DFT results

crystal	space group	theory	result
Li2PbCl6	R-3	r2SCAN+rVV10	mass per unit volume 3.50 g/cm³; signed distance to the hull of all other phases (positive above) 21 meV atom⁻¹; cohesive energy (E_coh) 3.04 eV atom⁻¹
orthorhombic La2Rh2Pb	Cmmm, No. 65	r2SCAN	atomic volume 25 A^3/atom